Simulation summary

* monoclinic gallium(III) oxide, Ga-site Na, -2 charge state, 6-fold coordinated Ga site, Cs symmetry: RPBE at r2SCAN's lattice d_min(Na–O) at the defect (80-atom host supercell, 1 k-point) 2.096 angstrom